We ran G0W0 from r2SCAN on Cu7Ge (space group Pmn21) (start: r²SCAN) and found that its lifetime of electrons at 2 eV by G0W0 is 12.3 fs, its inelastic mean free path of electrons at 2 eV by G0W0 is 10.2 nm, its lifetime of holes at 2 eV by G0W0 is 21.6 fs, its inelastic mean free path of holes at 2 eV by G0W0 is 2.3 nm and its inelastic mean free path of electrons at 5 eV by G0W0 is 2.4 nm.
We ran G0W0 from r2SCAN on ScTiPd3 (space group I4mm) and found that its lifetime of electrons at 2 eV by G0W0 is 3.3 fs, its inelastic mean free path of electrons at 2 eV by G0W0 is 0.6 nm, its inelastic mean free path of electrons at 5 eV by G0W0 is 0.6 nm, its lifetime of holes at 2 eV by G0W0 is 9.1 fs and its inelastic mean free path of holes at 2 eV by G0W0 is 1.9 nm.
We ran G0W0 from r2SCAN on ReIr (space group Pmma, No. 51) and found that its lifetime of electrons at 2 eV by G0W0 is 9.9 fs, its inelastic mean free path of electrons at 2 eV by G0W0 is 4.1 nm, its inelastic mean free path of electrons at 5 eV by G0W0 is 1.9 nm, its lifetime of holes at 2 eV by G0W0 is 14.7 fs and its inelastic mean free path of holes at 2 eV by G0W0 is 6.4 nm.
We ran G0W0 from r2SCAN on Pt4Zn3Al (space group I4/mmm, No. 139) and found that its lifetime of electrons at 2 eV by G0W0 is 13.2 fs, its inelastic mean free path of electrons at 2 eV by G0W0 is 15.8 nm, its inelastic mean free path of electrons at 5 eV by G0W0 is 3.9 nm, its lifetime of holes at 2 eV by G0W0 is 24.3 fs and its inelastic mean free path of holes at 2 eV by G0W0 is 10.1 nm.
We ran G0W0 from r2SCAN on Tm5Pb3Ge (space group C2/m, No. 12) (start: r²SCAN) and found that its lifetime of electrons at 2 eV by G0W0 is 6.5 fs, its inelastic mean free path of electrons at 2 eV by G0W0 is 1.6 nm, its lifetime of holes at 2 eV by G0W0 is 3.7 fs, its inelastic mean free path of holes at 2 eV by G0W0 is 0.9 nm and its inelastic mean free path of electrons at 5 eV by G0W0 is 0.3 nm.
When Mo2P (space group P21/m) (start: r²SCAN) is calculated with G0W0 from r2SCAN, the lifetime of electrons at 2 eV by G0W0 is 7.3 fs, the inelastic mean free path of electrons at 2 eV by G0W0 is 2.2 nm, the lifetime of holes at 2 eV by G0W0 is 9.4 fs, the inelastic mean free path of holes at 2 eV by G0W0 is 2.5 nm and the inelastic mean free path of electrons at 5 eV by G0W0 is 0.8 nm.
We ran G0W0 from r2SCAN on NiAs-type PtBi (space group P6_3/mmc, No. 194) and found that its lifetime of electrons at 2 eV by G0W0 is 9.9 fs, its inelastic mean free path of electrons at 2 eV by G0W0 is 11.7 nm, its inelastic mean free path of electrons at 5 eV by G0W0 is 1.9 nm, its lifetime of holes at 2 eV by G0W0 is 10.7 fs and its inelastic mean free path of holes at 2 eV by G0W0 is 4.2 nm.
When Zr2AlN MAX phase is calculated with G0W0 from r2SCAN, the lifetime of electrons at 2 eV by G0W0 is 7.6 fs, the inelastic mean free path of electrons at 2 eV by G0W0 is 3.1 nm, the inelastic mean free path of electrons at 5 eV by G0W0 is 0.6 nm, the lifetime of holes at 2 eV by G0W0 is 5.5 fs and the inelastic mean free path of holes at 2 eV by G0W0 is 1.8 nm.
We ran G0W0 from r2SCAN on D022-TiGa3 and found that its lifetime of electrons at 2 eV by G0W0 is 8.1 fs, its inelastic mean free path of electrons at 2 eV by G0W0 is 2.6 nm, its inelastic mean free path of electrons at 5 eV by G0W0 is 1.4 nm, its lifetime of holes at 2 eV by G0W0 is 7.3 fs and its inelastic mean free path of holes at 2 eV by G0W0 is 6.0 nm.
When ScCl (space group R-3m) is calculated with G0W0 from r2SCAN, the lifetime of electrons at 2 eV by G0W0 is 1.8 fs, the inelastic mean free path of electrons at 2 eV by G0W0 is 0.5 nm, the inelastic mean free path of electrons at 5 eV by G0W0 is 0.3 nm, the lifetime of holes at 2 eV by G0W0 is 1.4 fs and the inelastic mean free path of holes at 2 eV by G0W0 is 0.4 nm.
When Ti3Sb (space group Pm-3n) (start: r²SCAN) is calculated with G0W0 from r2SCAN, the lifetime of electrons at 2 eV by G0W0 is 3.7 fs, the inelastic mean free path of electrons at 2 eV by G0W0 is 0.9 nm, the lifetime of holes at 2 eV by G0W0 is 1.8 fs, the inelastic mean free path of holes at 2 eV by G0W0 is 0.4 nm and the inelastic mean free path of electrons at 5 eV by G0W0 is 0.4 nm.
When Zn2PbN (space group P6_3/mmc, No. 194) is calculated with G0W0 from r2SCAN, the lifetime of electrons at 2 eV by G0W0 is 11.1 fs, the inelastic mean free path of electrons at 2 eV by G0W0 is 12.0 nm, the inelastic mean free path of electrons at 5 eV by G0W0 is 2.0 nm, the lifetime of holes at 2 eV by G0W0 is 6.6 fs and the inelastic mean free path of holes at 2 eV by G0W0 is 4.0 nm.
We ran G0W0 from r2SCAN on B1 ScS and found that its lifetime of electrons at 2 eV by G0W0 is 2.3 fs, its inelastic mean free path of electrons at 2 eV by G0W0 is 0.7 nm, its inelastic mean free path of electrons at 5 eV by G0W0 is 0.4 nm, its lifetime of holes at 2 eV by G0W0 is 2.7 fs and its inelastic mean free path of holes at 2 eV by G0W0 is 1.5 nm.
When ScTi3Zn4 (space group Im-3m, No. 229) (start: r²SCAN) is calculated with G0W0 from r2SCAN, the lifetime of electrons at 2 eV by G0W0 is 2.8 fs, the inelastic mean free path of electrons at 2 eV by G0W0 is 0.8 nm, the lifetime of holes at 2 eV by G0W0 is 2.5 fs, the inelastic mean free path of holes at 2 eV by G0W0 is 1.6 nm and the inelastic mean free path of electrons at 5 eV by G0W0 is 0.5 nm.
When PtAu3H (space group R3m, No. 160) is calculated with G0W0 from r2SCAN, the lifetime of electrons at 2 eV by G0W0 is 14.7 fs, the inelastic mean free path of electrons at 2 eV by G0W0 is 17.3 nm, the inelastic mean free path of electrons at 5 eV by G0W0 is 3.5 nm, the lifetime of holes at 2 eV by G0W0 is 12.5 fs and the inelastic mean free path of holes at 2 eV by G0W0 is 3.5 nm.
When AgAuZn2 (space group P2_1, No. 4) is calculated with G0W0 from r2SCAN, the lifetime of electrons at 2 eV by G0W0 is 18.9 fs, the inelastic mean free path of electrons at 2 eV by G0W0 is 14.3 nm, the inelastic mean free path of electrons at 5 eV by G0W0 is 4.4 nm, the lifetime of holes at 2 eV by G0W0 is 11.4 fs and the inelastic mean free path of holes at 2 eV by G0W0 is 11.1 nm.
When TaS (space group P-6m2, No. 187) is calculated with G0W0 from r2SCAN, the lifetime of electrons at 2 eV by G0W0 is 5.4 fs, the inelastic mean free path of electrons at 2 eV by G0W0 is 3.2 nm, the inelastic mean free path of electrons at 5 eV by G0W0 is 1.0 nm, the lifetime of holes at 2 eV by G0W0 is 10.9 fs and the inelastic mean free path of holes at 2 eV by G0W0 is 4.4 nm.
When Ta5Ge3 (space group I4/mcm) is calculated with G0W0 from r2SCAN, the lifetime of electrons at 2 eV by G0W0 is 9.3 fs, the inelastic mean free path of electrons at 2 eV by G0W0 is 2.5 nm, the inelastic mean free path of electrons at 5 eV by G0W0 is 0.6 nm, the lifetime of holes at 2 eV by G0W0 is 14.4 fs and the inelastic mean free path of holes at 2 eV by G0W0 is 2.8 nm.
When Ta4Nb2C5 (space group R-3m) (start: r²SCAN) is calculated with G0W0 from r2SCAN, the lifetime of electrons at 2 eV by G0W0 is 8.9 fs, the inelastic mean free path of electrons at 2 eV by G0W0 is 4.4 nm, the lifetime of holes at 2 eV by G0W0 is 11.0 fs, the inelastic mean free path of holes at 2 eV by G0W0 is 2.6 nm and the inelastic mean free path of electrons at 5 eV by G0W0 is 1.0 nm.
When LiTe3 (space group Im-3m, No. 229) is calculated with G0W0 from r2SCAN, the lifetime of electrons at 2 eV by G0W0 is 4.6 fs, the inelastic mean free path of electrons at 2 eV by G0W0 is 7.3 nm, the inelastic mean free path of electrons at 5 eV by G0W0 is 4.8 nm, the lifetime of holes at 2 eV by G0W0 is 3.1 fs and the inelastic mean free path of holes at 2 eV by G0W0 is 1.6 nm.
We ran G0W0 from r2SCAN on NaCl-type LuS and found that its lifetime of electrons at 2 eV by G0W0 is 7.1 fs, its inelastic mean free path of electrons at 2 eV by G0W0 is 6.4 nm, its inelastic mean free path of electrons at 5 eV by G0W0 is 0.9 nm, its lifetime of holes at 2 eV by G0W0 is 3.6 fs and its inelastic mean free path of holes at 2 eV by G0W0 is 2.7 nm.
We ran G0W0 from r2SCAN on Ta3ReC2 (space group P4mm, No. 99) and found that its lifetime of electrons at 2 eV by G0W0 is 11.5 fs, its inelastic mean free path of electrons at 2 eV by G0W0 is 4.0 nm, its inelastic mean free path of electrons at 5 eV by G0W0 is 0.8 nm, its lifetime of holes at 2 eV by G0W0 is 12.9 fs and its inelastic mean free path of holes at 2 eV by G0W0 is 4.5 nm.
When PdAu3H (space group R-3m, No. 166) is calculated with G0W0 from r2SCAN, the lifetime of electrons at 2 eV by G0W0 is 13.5 fs, the inelastic mean free path of electrons at 2 eV by G0W0 is 16.7 nm, the inelastic mean free path of electrons at 5 eV by G0W0 is 2.7 nm, the lifetime of holes at 2 eV by G0W0 is 16.5 fs and the inelastic mean free path of holes at 2 eV by G0W0 is 4.3 nm.
When Ca2Ni (space group Pnma, No. 62) (start: r²SCAN) is calculated with G0W0 from r2SCAN, the lifetime of electrons at 2 eV by G0W0 is 3.7 fs, the inelastic mean free path of electrons at 2 eV by G0W0 is 0.9 nm, the lifetime of holes at 2 eV by G0W0 is 2.5 fs, the inelastic mean free path of holes at 2 eV by G0W0 is 0.2 nm and the inelastic mean free path of electrons at 5 eV by G0W0 is 0.2 nm.
When MgCu4As2 (space group R-3m) is calculated with G0W0 from r2SCAN, the lifetime of electrons at 2 eV by G0W0 is 11.8 fs, the inelastic mean free path of electrons at 2 eV by G0W0 is 7.9 nm, the inelastic mean free path of electrons at 5 eV by G0W0 is 2.5 nm, the lifetime of holes at 2 eV by G0W0 is 9.7 fs and the inelastic mean free path of holes at 2 eV by G0W0 is 3.1 nm.
We ran G0W0 from r2SCAN on NaY2S3 (space group P6_3/mmc, No. 194) (start: r²SCAN) and found that its lifetime of electrons at 2 eV by G0W0 is 2.1 fs, its inelastic mean free path of electrons at 2 eV by G0W0 is 1.0 nm and its inelastic mean free path of electrons at 5 eV by G0W0 is 0.5 nm.
When InSn (space group P4/mmm) is calculated with G0W0 from r2SCAN, the lifetime of electrons at 2 eV by G0W0 is 9.5 fs, the inelastic mean free path of electrons at 2 eV by G0W0 is 14.2 nm, the inelastic mean free path of electrons at 5 eV by G0W0 is 3.1 nm, the lifetime of holes at 2 eV by G0W0 is 9.3 fs and the inelastic mean free path of holes at 2 eV by G0W0 is 11.6 nm.
When Sn3As4 (space group R-3m) (start: r²SCAN) is calculated with G0W0 from r2SCAN, the lifetime of electrons at 2 eV by G0W0 is 11.0 fs, the inelastic mean free path of electrons at 2 eV by G0W0 is 10.5 nm, the lifetime of holes at 2 eV by G0W0 is 11.8 fs, the inelastic mean free path of holes at 2 eV by G0W0 is 9.7 nm and the inelastic mean free path of electrons at 5 eV by G0W0 is 2.4 nm.
When Cu3In (space group I4/mmm, No. 139) is calculated with G0W0 from r2SCAN, the lifetime of electrons at 2 eV by G0W0 is 20.3 fs, the inelastic mean free path of electrons at 2 eV by G0W0 is 22.0 nm, the inelastic mean free path of electrons at 5 eV by G0W0 is 5.0 nm, the lifetime of holes at 2 eV by G0W0 is 26.4 fs and the inelastic mean free path of holes at 2 eV by G0W0 is 6.7 nm.
When TiAgAu3 (space group Cm) (start: r²SCAN) is calculated with G0W0 from r2SCAN, the lifetime of electrons at 2 eV by G0W0 is 1.7 fs, the inelastic mean free path of electrons at 2 eV by G0W0 is 1.2 nm, the lifetime of holes at 2 eV by G0W0 is 9.0 fs, the inelastic mean free path of holes at 2 eV by G0W0 is 4.8 nm and the inelastic mean free path of electrons at 5 eV by G0W0 is 1.0 nm.
When Bi2Sb2Te (space group R-3m, No. 166) is calculated with G0W0 from r2SCAN, the lifetime of electrons at 2 eV by G0W0 is 9.5 fs, the inelastic mean free path of electrons at 2 eV by G0W0 is 11.2 nm, the inelastic mean free path of electrons at 5 eV by G0W0 is 1.9 nm, the lifetime of holes at 2 eV by G0W0 is 6.9 fs and the inelastic mean free path of holes at 2 eV by G0W0 is 7.2 nm.
When Cu3Al (space group I4/mmm) is calculated with G0W0 from r2SCAN, the lifetime of electrons at 2 eV by G0W0 is 19.1 fs, the inelastic mean free path of electrons at 2 eV by G0W0 is 18.9 nm, the inelastic mean free path of electrons at 5 eV by G0W0 is 4.3 nm, the lifetime of holes at 2 eV by G0W0 is 22.1 fs and the inelastic mean free path of holes at 2 eV by G0W0 is 5.1 nm.